DFT results

[PBEsol] Al₂CoRu (space group P4/mmm, #123), (110) face, 4.1 Å slab: work function = 4.8 eV